| compound | case | method | A_iso(¹³C) [MHz] | axial component b of the carbon-13 hyperfine tensor (A∥ = a + 2b) [MHz] | atomic spin population (Voronoi partitioning) [electrons] |
|---|---|---|---|---|---|
| cubic diamond (C) | substitutional Cl (Cl_C), charge -2, spin 1/2, about Cs symmetry, nucleus: C with 4 C at 1.53 to 1.59 Å, 4.56 Å from the atom with the most spin | PBEsol on HSE06 geometries | 23.9 | 0.38 | 0.011 |
| 4H-SiC | C-vacancy pair (C_Si–V_Si), 4H polytype, charge -2, spin 1, on the hexagonal site of Si and the quasi-cubic site of Si, about C1 symmetry, nucleus: C with 4 Si at 1.87 to 1.90 Å, 2.92 Å from the atom with the most spin, mean of 2 alike | DD-PBE0 on HSE06 geometries | 10.3 | 1.77 | 0.033 |